First-principles data

With HSE06, we obtain for ordered PbHf0.5Ti0.5O3 (P4/mmm, no. 123) (at 3 GPa) a theoretical band gap of 2.8 eV.